DFT results

Calculations on an interstitial carbon atom (C_i) in silicon (Si) (charge +1, spin 1/2, about C2v symmetry, nucleus: Si with 4 Si at 2.34 to 2.36 Å, 3.29 Å from the atom with the most spin, mean of 4 alike) with HSE06 (remark: the isotropic part lacks core polarization) yield a ²⁹Si Fermi contact term of -26.5 MHz and an anisotropic ²⁹Si hyperfine constant b (A∥ = a + 2b) of -4.96 MHz.
With r2SCAN on HSE06 geometries, we obtain for the phosphorus-nitrogen pair (P_Si–N_O) in alpha-quartz silica (charge +1, spin 1/2, about C1 symmetry, nucleus: Si with 3 O at 1.60 Å and 1 N at 1.75 Å, 1.75 Å from the atom with the most spin) (remark: the isotropic part lacks core polarization) a ²⁹Si Fermi contact term of 35.3 MHz and an anisotropic ²⁹Si hyperfine constant b (A∥ = a + 2b) of -0.16 MHz.
With PBEsol on HSE06 geometries, we obtain for an interstitial oxygen atom (O_i) in 4H-silicon carbide (4H polytype, charge +1, spin 1/2, about Cs symmetry, nucleus: Si with 1 O at 1.76 Å and 3 C at 1.83 to 1.86 Å, 2.55 Å from the atom with the most spin, mean of 2 alike) (remark: the isotropic part lacks core polarization) a ²⁹Si Fermi contact term of -25.9 MHz and an anisotropic ²⁹Si hyperfine constant b (A∥ = a + 2b) of -1.81 MHz.
Calculations on Al on Si's site next to interstitial O in β-Si3N4 in P63/m (charge +1, spin 1, about C1 symmetry, nucleus: Si with 4 N at 1.71 to 1.77 Å, 1.77 Å from the atom with the most spin) with HSE06 (remark: the isotropic part lacks core polarization) yield a ²⁹Si Fermi contact term of 11.5 MHz and an anisotropic ²⁹Si hyperfine constant b (A∥ = a + 2b) of -0.04 MHz.
With HSE06, we obtain for the vacancy-phosphorus pair (V_Si–P_Ge) in zinc blende SiGe in No. 216 (an ordered alloy, charge -1, spin 1, about C3v symmetry, nucleus: Si with 4 Ge at 2.40 Å, 6.17 Å from the atom with the most spin, mean of 3 alike) (remark: the ground state is unsure; the isotropic part lacks core polarization) a ²⁹Si Fermi contact term of -4.53 MHz and an anisotropic ²⁹Si hyperfine constant b (A∥ = a + 2b) of -0.67 MHz.